First-principles data

According to LC-ωPBE-D3(BJ)/SMD//B3LYP-D4, F⁻-induced Si–N bond scission in SiF3-N(SiH3)2 (a cluster representing silicon nitride) in water (extra explicit waters: 4, etchant: 1 M, mechanism: associative) (remark: this method missed its lab check) has a Gibbs free energy of the reactant complex relative to the separated reactants at 25 °C of 36.5 kJ/mol, a relative free energy ΔG of the adduct IM1 at 25 °C (separated reactants taken as zero) of -24.5 kJ/mol, a free energy of the second transition state (formation of the Si–O bond) relative to the isolated reactants at 25 °C of -1.5 kJ/mol, a G_rel of intermediate 2 (adduct, 25 °C, reference: reactants at infinite separation) of -18.6 kJ/mol, a Gibbs free energy change at 25 °C from the separated reactants to the third transition state (3 H transfers) of 21.4 kJ/mol and a Gibbs energy ΔG at 25 °C of the third intermediate (an adduct) referenced to infinitely separated reactants of -33.8 kJ/mol.

According to r²SCAN-D4/SMD//B3LYP-D4, H3O⁺-mediated In–As bond hydrolysis in In(OH)2(H2O)–AsH2 (InAs cluster model) in aqueous solution (reactants plus 6 explicit H2O, etchant conc. 1 M, hydrolysis route) (remark: this method missed its lab check; includes the metal's uptake of water; the metal may hold too few waters) has a Gibbs free energy of the reactant complex relative to the separated reactants at 25 °C of -55.8 kJ/mol, a G(TS1) − G(separated reactants), 3 H transfers, 25 °C of 24.6 kJ/mol, a free-energy change at 25 °C from the separated reactants to the intermediate with the bond unbroken and no new group besides water on the metal of -22.7 kJ/mol and a Gibbs free energy change from the separated reactants to the product complex at 25 °C of -18.5 kJ/mol.

According to ωB97M-V/C-PCM//B3LYP-D4, Si–C bond cleavage in the low-k organosilicate cluster model Si(OSiH3)2(OH)–CH3 by two HF molecules in aqueous solution (associative reaction path, 1 M etchant as a preformed complex, 3 added explicit waters) (remark: this method missed its lab check) has a Gibbs free energy of the reactant complex relative to the separated reactants at 25 °C of 36.4 kJ/mol, a Gibbs free energy of the first transition state (Si-F bond formation and H transfer) relative to the separated reactants at 25 °C of 84.5 kJ/mol, a ΔG(INT) vs. separated reactants (adduct, 25 °C) of 69.4 kJ/mol, a ΔG(25 °C) for separated reactants → TS2 (2 H transfers accompanying Si–C cleavage) of 184.2 kJ/mol and a Gibbs free energy change from the separated reactants to the product complex at 25 °C of -79.2 kJ/mol.

According to ωB97M-V/SMD//B3LYP-D4, the aqueous oxidation of the Si-Sb bond of SiH2(OH)-SbH2 (a cluster model of antimony-doped silicon) by H2SO5 (one-step oxidation mechanism, with 3 additional explicit waters, etchant as a preformed complex at 1 M) (remark: this method missed its lab check) has a Gibbs free energy of the reactant complex relative to the separated reactants at 25 °C of 16.9 kJ/mol, a GTS − G_reactants (separated reactants) for forming Si-O and Sb-O, breaking Si-Sb and O-O and transferring 2 H, at 25 °C of 67.4 kJ/mol and a Gibbs free energy change from the separated reactants to the product complex at 25 °C of -439.9 kJ/mol.

According to PBE0-D3(BJ)/SMD//B3LYP-D4, aqueous Hf–N bond cleavage by H2O2 (O–O bond intact) in the HfF3-NH2 cluster model of an oxidized hafnium nitride surface (3 extra explicit H2O, [etchant] = 1 M, incoming ligand coordinates to the metal first) (remark: this method missed its lab check; includes the metal's uptake of water; the metal may hold too few waters) has a Gibbs free energy of the reactant complex relative to the separated reactants at 25 °C of -136.5 kJ/mol, an activation free energy from the separated reactants to the first transition state (Hf–O bond formation) at 25 °C of -109.9 kJ/mol, a ΔG of the first intermediate (bond unbroken, new non-aqua ligand on the metal) vs. separated reactants at 25 °C of -125.1 kJ/mol, a TS2 free energy vs. free reactants (3 H transfers, 25 °C) of -115.8 kJ/mol, a Gibbs free energy of the second intermediate (bond intact, new non-water ligand on the metal) relative to the separated reactants at 25 °C of -148.5 kJ/mol and a Gibbs free energy change from the isolated reactants to the third transition state (coupled Hf-N cleavage and H transfer) at 25 °C of -96.9 kJ/mol.

At the PBE0-D3(BJ)/SMD//B3LYP-D4 level, the aqueous reaction of water with the SiO2 model cluster SiF3-OSiH3 that breaks the Si–O bond (associative pathway in pure water, 4 extra explicit H2O) (remark: this method missed its lab check) shows a Gibbs free energy of the reactant complex relative to the separated reactants at 25 °C of 29.4 kJ/mol, an activation free energy from the separated reactants to the first transition state (Si–O bond formation) at 25 °C of 34.8 kJ/mol, a relative free energy ΔG of the adduct IM1 at 25 °C (separated reactants taken as zero) of 12.0 kJ/mol, a G_rel of intermediate 2 (adduct, 25 °C, reference: reactants at infinite separation) of 6.6 kJ/mol, a Gibbs free energy change from the isolated reactants to the third transition state (coupled Si-O cleavage and H transfer) at 25 °C of 36.6 kJ/mol and a Gibbs free energy change from the separated reactants to the product complex at 25 °C of 15.0 kJ/mol.

At the r²SCAN-D4/SMD//B3LYP-D4 level, B–O bond cleavage in B(OH)2-OSi(OH)3 (a borosilicate glass cluster model) by HF in aqueous solution (extra explicit waters: 6, etchant: 1 M, mechanism: associative) (remark: this method missed its lab check) shows a Gibbs free energy of the reactant complex relative to the separated reactants at 25 °C of 2.7 kJ/mol, a Gibbs free energy of the first transition state (B-F bond formation and H transfer) relative to the separated reactants at 25 °C of 32.1 kJ/mol, a relative free energy ΔG of the adduct IM1 at 25 °C (separated reactants taken as zero) of 3.3 kJ/mol, a ΔG of TS2 vs. separated reactants (H transfer, 25 °C) of 19.5 kJ/mol, a G_rel of intermediate 2 (adduct, 25 °C, reference: reactants at infinite separation) of 18.0 kJ/mol and a ΔG(TS3, B–O cleavage) vs. separated reactants at 25 °C of 30.7 kJ/mol.

At the LC-ωPBE-D3(BJ)/SMD//B3LYP-D4 level, the aqueous oxidation of the Ge-Ge bond of Ge(OGeH3)3-GeH3 (a cluster model of germanium under its native oxide) by HO2⁻ (multistep oxidation in 1 M etchant with 3 extra explicit solvent waters) (remark: this method missed its lab check) shows a Gibbs free energy of the reactant complex relative to the separated reactants at 25 °C of 16.4 kJ/mol, an activation free energy from the separated reactants to the first transition state (Ge–O bond formation) at 25 °C of 27.0 kJ/mol, a ΔG(INT) vs. separated reactants (adduct, 25 °C) of 13.5 kJ/mol, a Gibbs free energy of TS2 (Ge–O bond formation, Ge–Ge and O–O bond cleavage) relative to the separated reactants at 25 °C of 106.5 kJ/mol and a Gibbs free energy change from the separated reactants to the product complex at 25 °C of -358.0 kJ/mol.